Simulation summary

| Compound | Symmetry | Theory | Energy of formation [eV per atom] |
|---|---|---|---|
| Sc2TaNbGe2 | P-4m2 | r2SCAN | -0.7 |